First-principles data

We ran DFT-r2SCAN on PtY2 (001) (Pnma, orthorhombic) and found that its ΔE_ads of undissociated CH4 at the r²SCAN level is -0.17 eV. When B2Ni5Pr (110) (P4/mmm, tetragonal) is calculated with DFT-r2SCAN, the ΔE_ads of undissociated CH4 at the r²SCAN level is -0.30 eV. When B4NaRh6 (10-10) (P6/mmm, hexagonal) is calculated with DFT-r2SCAN, the ΔE_ads of undissociated CH4 at the r²SCAN level is -0.29 eV. We ran DFT-r2SCAN on Bi2CsTl5 (001) (Immm, orthorhombic) and found that its ΔE_ads of undissociated CH4 at the r²SCAN level is -0.08 eV.